[RPBE] interfacial diffusion of P at the Ru(0001)/TiN(111) coincidence interface with N-terminated TiN, coincidence-site match of 16:13 surface cells, θ = 13.9°, TiN strain 0.3%, 0.3% (remark: the same calculation in r2SCAN missed its lab check; an idealized interface): migration barrier of the pair of substitutional P and a vacancy on Ru sites (along [2-1-10]) = 1.54 eV, migration barrier of the pair of substitutional P and a vacancy on Ru sites (along [01-10]) = 1.54 eV, migration barrier of the P interstitial or interstitialcy (along [2-1-10]) = 1.67 eV, migration barrier of the P interstitial or interstitialcy (along [01-10]) = 1.67 eV